Computed values

When a Zn atom (bonded to 4 O; 3.94 Å from the defect) at interstitial H (charge +1; as a hydroxyl; nearest metals Zn at 2.2 Å, Zn at 2.5 Å, In at 2.6 Å, In at 2.6 Å and In at 2.8 Å) in a-InZnO (In:Zn = 1:2) is calculated with LAK on r²SCAN geometries (remark: such values missed their lab check; a learned potential made the glass), the nuclear quadrupole coupling constant C_Q of ⁶⁷Zn is 14.3 MHz.

When a Zn atom (bonded to 4 O; 3.88 Å from the defect) (the lower in coupling of 2 such) at an O vacancy (charge 0; the missing O was bonded to 4 Zn; nearest metals Zn at 1.5 Å, Zn at 1.5 Å, Zn at 1.9 Å, Zn at 2.4 Å and Zn at 3.4 Å) in a-GaZnO (Ga:Zn = 1:5) is calculated with HSE06 on r²SCAN geometries (remark: such values missed their lab check; a learned potential made the glass), the nuclear quadrupole coupling constant C_Q of ⁶⁷Zn is -13.6 MHz.